Simulation summary

Compound	Symmetry	Theory	Remark	max. atomic moment [Bohr magnetons]	Saturation magnetisation μ_0M_s [T]	Spin polarization ratio at the Fermi energy (absolute value) [%]	Energetic preference for ferromagnetism over the lowest-lying alternative ordering [meV per magnetic atom]
rhombohedral Os<sub>3</sub>RhSi<sub>4</sub>	R3	r2SCAN	the magnetic order is undecided	0.22	0.09	22	4